Simulation summary

r²SCAN predicts that the (32-52) twin-matrix interface in HCP zirconium (remark: may include another fault beside the boundary; a lower structure may exist; may depend on the cell's size) has a shortest Zr–Zr interatomic distance of 2.67 Å.